DFT results

* Mo(110)/w-Al0.67Sc0.33N(0001)/Mo(110) capacitor in short circuit, 8 cation planes thick, ordered alloy with zigzag chains of the rarer cation, bcc Mo strained to fit the film, single domain, with In in place of all the outermost cations at its top interface, polarized away from the top interface, at the interface that the polarization points toward: r2SCAN+rVV10 (remark: not checked against measurements; an interface reacted) areal density of contacts between nitrogen in the film and molybdenum in the electrode 1.2 per nm², minimum distance between N in the film and Mo in the electrode 2.55 Å, mean interfacial bond length between film N and electrode Mo 2.55 Å, areal density of contacts between aluminum in the film and molybdenum in the electrode 15.7 per nm², minimum distance between Al in the film and Mo in the electrode 2.75 Å, mean interfacial bond length between film Al and electrode Mo 2.93 Å